Computed values

[optB88-vdW//rev-vdW-DF2] decomposition of the AlF adsorbate to Al and F adatoms on rhodium (211) (remark: this method puts whole depositions too far uphill): reaction energy (each species adsorbed separately) = 1.25 eV
[ωB97M-V//ωB97X-D3(BJ)] electron-impact dissociative attachment of Si(SiCl3)Cl gas forming Si(SiCl3) and Cl⁻ (remark: not checked against measurements): thermochemical threshold energy at 0 K = 0.69 eV